First-principles data

Sb₂OS₂ (antimony oxysulfide) [Cmc2₁] by rVV10 => formation energy -0.68 eV per atom
HfAu2Ga [P4/mmm] by r²SCAN-L => formation energy -0.26 eV per atom
KNaLiSb [R3m] by TPSS (remark: doubtful: it includes the strain energy of another functional's geometry) => formation energy -0.50 eV per atom
HfSnSe₄ [C2/m] by rVV10 => formation energy -0.74 eV per atom